ZnMnS2 (P3m1, #156)
functional: DFT (r2SCAN)
formation energy: -1.04 eV/atom

KCuCl2 (I-42d, #122)
functional: DFT (PBE)
formation energy: -1.18 eV/atom

sodium trifluoromanganate (Pm-3m, #221)
functional: r2SCAN+U
formation energy: -2.86 eV/atom

GeAs4Te7 (P3m1)
functional: optB86b-vdW
formation energy: -0.02 eV/atom

HoFeBS (P4/nmm), no spin
functional: DFT (PBE)
formation energy: -1.02 eV/atom

dicesium chromate (P-3m1, #164)
functional: DFT (r2SCAN)
formation energy: -2.13 eV/atom
measured: Cs2CrO4 (orthorhombic, Pnma): formation enthalpy = -1429 kJ/mol

KFeCl3 (Pnma, #62)
functional: r2SCAN+rVV10
formation energy: -1.65 eV/atom

pyrite-type MgTe2 (Pa-3)
functional: r2SCAN+rVV10
formation energy: -0.72 eV/atom

K3FeO3 (C2/m, #12)
functional: DFT (PBE)
formation energy: -1.39 eV/atom

VCuZn2Ga2 (P4/mmm, #123)
functional: DFT (r2SCAN)
formation energy: -0.12 eV/atom

CuNbO3F (P-1)
functional: DFT (r2SCAN)
formation energy: -2.29 eV/atom

BaAuBi (P63/mmc)
functional: DFT (r2SCAN)
formation energy: -0.93 eV/atom

Cs4NiPtSb4 (C2/m, #12)
functional: DFT (r2SCAN)
formation energy: -0.55 eV/atom

NdMg3 (R-3m)
functional: DFT (PBE)
formation energy: -0.09 eV/atom

KC2N3 (C2)
functional: DFT (r2SCAN)
formation energy: -0.12 eV/atom

LaFe4Co8 (I4/mmm)
functional: DFT (r2SCAN)
formation energy: -0.04 eV/atom

Cd3CrTe4 (I-42m)
functional: DFT (r2SCAN)
formation energy: -0.43 eV/atom

LiCO2Br (I4/m, #87)
functional: r2SCAN+rVV10
formation energy: -1.48 eV/atom

EuB3C3 (Pm-3n, #223)
functional: DFT (PBE)
formation energy: 0.00 eV/atom

V3Ir5 (Cmmm)
functional: DFT (PBE)
formation energy: -0.48 eV/atom

Rb2FeCrF6 (I4/mmm, #139)
functional: r2SCAN+U
formation energy: -2.83 eV/atom

Sc2ZrGe2 (P4/mbm, #127)
functional: DFT (r2SCAN)
formation energy: -0.80 eV/atom

ζ-Ta4C3 (R-3m)
functional: r2SCAN+rVV10
formation energy: -0.74 eV/atom

NaV2O4 (Pmmn)
functional: r2SCAN+U
formation energy: -2.40 eV/atom

MAB phase Mo2AlB2
functional: DFT (r2SCAN)
formation energy: -0.48 eV/atom

Zr15O2 (P-3, #147)
functional: DFT (PBEsol)
formation energy: -0.67 eV/atom

dipotassium sulfite (P-3m1, #164)
functional: DFT (r2SCAN)
formation energy: -1.86 eV/atom
measured: formation enthalpy = -267.7 kcal/mol (291 K)

Li2MnO2 (I212121, #24)
functional: DFT (r2SCAN)
formation energy: -1.94 eV/atom

Zr3P (Cmcm, #63)
functional: DFT (r2SCAN)
formation energy: -0.92 eV/atom

Ag2FeTeO6 (P1)
functional: DFT (r2SCAN)
formation energy: -0.91 eV/atom

PtI3Cl (Cc, #9)
functional: r2SCAN+rVV10
formation energy: -0.29 eV/atom

RbNaCoO3 (Cmcm)
functional: r2SCAN+U
formation energy: -1.39 eV/atom